Calculated properties

Formula, System, Method, Remark, Result
"α-In2Se3-type AlInSSe2 monolayer, atomic planes Se/Al/S/In/Se from bottom to top", relaxation started from the polar configuration with the tetrahedral metal site below the octahedral one, HSE06 on r2SCAN+rVV10 geometries, not checked against measurements, calculated band gap Eg 1.9 eV
a free-standing (100) film of 6 cation layers cut from antipolar orthorhombic (Pbca) Hf0.5Zr0.5O2, "indexed on a 10.0 × 5.2 × 5.1 Å cell, Hf and Zr in alternate planes, with 3 H2O taken up on each face per 27 Å² cell", r2SCAN+rVV10, not checked against measurements, ⟨q_Bader⟩ of surface H2O not bound to cations 0.00 e
EtCpH adsorbed on Ni/Si-terminated NiSi(111) precovered with 1.9 (EtCp) per nm², "1.54 nm² cell, EtCpH: 1-ethylcyclopentadiene", RPBE//rev-vdW-DF2, the same calculation in rev-vdW-DF2 missed its lab check on clean surfaces, E_ads (negative if bound) 0.11 eV
non-crystalline In-Ga oxide of metal composition In:Ga = 2:1, "Ga atom (bonded to 5 O; 3.19 Å from the defect) at interstitial H (charge -1; as a hydroxyl; nearest metals In at 2.4 Å, In at 2.5 Å, In at 2.5 Å, In at 2.9 Å and Ga at 3.2 Å)", r2SCAN, "such values missed their lab check; a learned potential made the glass; it may ionize in a larger cell; metals trap two of the electrons, and in HSE06 such forms are almost never as stable as charge +1; includes a lasting rearrangement of the glass", gallium-71 quadrupolar coupling C_Q -13.4 MHz; quadrupolar asymmetry parameter ηQ 0.81
amorphous Ga-Zn oxide (Ga:Zn = 1:1), "H atom (of a hydroxyl; nearest O at 0.972 and 2.34 Å; its O has Ga at 1.93 Å (which has 5 O), Zn at 1.98 Å (4 O), Zn at 2.31 Å (5 O)) at interstitial H (charge -1; as a hydroxyl; nearest metals Zn at 2.4 Å, Ga at 2.4 Å, Zn at 2.4 Å, Zn at 2.6 Å and Ga at 3.2 Å)", r2SCAN, "such values missed their lab check, which had only other elements; a learned potential made the glass; metals trap two of the electrons; includes a lasting rearrangement of the glass", ²H quadrupole coupling C_Q (eQV_zz/h) 0.277 MHz; quadrupolar asymmetry parameter ηQ 0.05
an intermediate of the gas-phase ligand exchange Pt(CH2CHCH2)2 + GeH4 → PtH(CH2CHCH2) + GeH3CH2CHCH2, "singlet, whose only reacting bonds are the old Pt-C and the new Pt-H", r2SCAN-D4//ωB97X-D3(BJ), not checked against measurements, enthalpy relative to the separated reactants at 298 K -22.2 kJ mol⁻¹
one Cl atom on free-standing monolayer 1H-MoS2 with O in place of one S of the upper face, where it lands from above, r2SCAN+rVV10, -, "calculated electronic bandgap at the Gamma point (periodic sheet, 81 atoms) 0.78 eV"
bare aluminum (111) substrate, "band of the rock of CH3 bonded to N (the 2nd highest in wavenumber of 4 such; one mode per cell) at the reacting site after the step SiMe3(NMe2) → SiMe3* + NMe2*, simulation cell of 1.1 nm²", rev-vdW-DF2, not checked against measurements; the product may have lower forms, "infrared intensity I⊥ (per cell, field perpendicular to the surface plane) 1.3 km/mol"
gaseous PdO(OH), name: hydroxooxopalladium, binary-encounter-Bethe (BEB) theory on G0W0 levels//ωB97X-D3(BJ), not checked against measurements, electron-impact TICS at 100 eV 9.36 Å²; electron-impact TICS at 200 eV 8.04 Å²; electron-impact TICS at 500 eV 5.07 Å²; electron-impact TICS at 1000 eV 3.16 Å²
one adsorbed Pb atom on an Ru(10-10) substrate, -, RPBE, the same calculation in r2SCAN+rVV10 missed its lab check on barriers; the program warned about an electronic state; the slab's magnetism may be an artefact, lowest-barrier direction's hop activation energy 0.172 eV; adatom migration barrier for hopping in the second most favourable direction 0.841 eV
"Co_Mo+O_S complex, two substituents on neighbouring sites, in isolated free-standing monolayer 2H-MoS2", -, dielectric-dependent range-separated hybrid r2SCAN, a charge is only barely stable, "ground-state charge for electron chemical potential at midgap 0.00 e; maximum stable charge state 1 e; stable charge state, min. -2 e"
a free-standing (001) film of 6 cation layers cut from monoclinic (P21/c) Hf0.5Zr0.5O2, "Hf and Zr in alternate planes, 2×1 cell, bare, doped with 2 Nd for Hf and 1 O vacancy per 53 Å² cell, dopants in the second cation layer at the face with the lower vacuum level before doping", r2SCAN+rVV10, this method missed its lab check; the doped film is only metastable; includes a move of the O vacancy to the surface, "segregation energy relative to the film centre, negative if favourable 0.046 eV per Nd"
the reaction Al(CH3CH(CH2)CH3)3* → Al(CH3CH(CH2)CH3)2* + CH3CH(CH2)CH3* on Al-terminated RuAl(100) precovered with 1.9 CH3CH(CH2)CH3 per nm², 1.61 nm² cell, optB88-vdW//rev-vdW-DF2, the same calculation in rev-vdW-DF2 missed its lab check on clean surfaces' barriers; the clean surface was searched harder than the layer, "TS energy shift, covered minus clean surface, gas-referenced -0.04 eV"
non-crystalline In-Ga oxide of metal composition In:Ga = 1:5, "O atom (bonded to 1 In and 2 Ga at 1.84 to 2.19 Å), defect-free quenched configuration #5", r2SCAN, "such values missed their lab check; a learned potential made the glass; the sign means little, as η is near 1", C_Q(¹⁷O) -5.66 MHz; quadrupolar asymmetry parameter ηQ 0.92
clean Ge(111) 2×2 surface with Ge adatoms, "reaction GaCl3(g) → GaCl2* + Cl* (dissociative adsorption; GaCl2 goes to the Ge rest atom and Cl to the Ge adatom) at an adatom and the nearest rest atom (bare Ge and bare Ge), surface supercell of 1.66 nm²", transition-state theory on r2SCAN+rVV10, this method missed its lab check on barriers, "base-10 logarithm of the rate constant (s⁻¹) at 300 °C, with the adsorbed state as the initial state 9.0; base-10 logarithm of the rate constant (s⁻¹) at 400 °C, with the adsorbed state as the initial state 9.5; base-10 logarithm of the rate constant (s⁻¹) at 500 °C, with the adsorbed state as the initial state 9.9"
Si(111) with one H on each top Si atom, "etch step (*Si)SiBr3 + Br(g) → *Si• + SiBr4(g) (Br• breaking the last Si-Si back bond; once the site has reacted with 2 HBr), cell area 1.15 nm²", RPBE//r2SCAN+rVV10, r2SCAN+rVV10 missed its lab check on barriers; semilocal DFT tends to lower or remove radicals' barriers; the path was followed in a higher electronic state, Ea from the adsorbed state 0.65 eV